When NbW2S5Te in Cm (-0.5% biaxial strain in the (010) plane) is calculated with vdW-DF, the electronic density of states near the Fermi level (within about 0.2 eV) is 0.362 states/eV per atom.
We ran r²SCAN on tetragonal Co₅USi₃ in P4/mmm (ε_biax = +2.25% in the (001) plane, all other strains zero) (remark: doubtful) and found that its electronic density of states near the Fermi level (within about 0.2 eV) is 0.486 states/eV per atom, its spin polarization around the Fermi energy is -4.77 %, its max. atomic spin moment ms is 2.277 μ_B, its total energy per atom referenced to zero strain is 15.05 meV per atom and its half-trace of the in-plane stress tensor (compression negative) is 7.995 GPa.
We ran PBEsol on monoclinic Ru₇Al in P2/m (constrained to the AlCu₇ lattice) and found that its electronic density of states near the Fermi level (within about 0.2 eV) is 0.856 states/eV per atom.
We ran WC on Fe2InSi in P4/mmm and found that its electronic density of states near the Fermi level (within about 0.2 eV) is 0.988 states/eV per atom, its ⟨vF⟩ is 2.462 10⁵ m/s, its spin polarization around the Fermi energy is -50.26 % and its max. atomic spin moment ms is 0.776 μ_B.
We ran PBEsol+SOC on PoSe3 in Im-3m and found that its electronic density of states near the Fermi level (within about 0.2 eV) is 0.538 states/eV per atom and its ⟨vF⟩ is 11.01 10⁵ m/s.
When GeO in Pmma is calculated with rev-vdW-DF2, the electronic density of states near the Fermi level (within about 0.2 eV) is 0.065 states/eV per atom.
We ran LDA on monoclinic ZrHf₂O in Cc and found that its electronic density of states near the Fermi level (within about 0.2 eV) is 0.374 states/eV per atom.
When trigonal Sn₄CuAg₂Co in P3m1 is calculated with PBEsol, the electronic density of states near the Fermi level (within about 0.2 eV) is 0.421 states/eV per atom.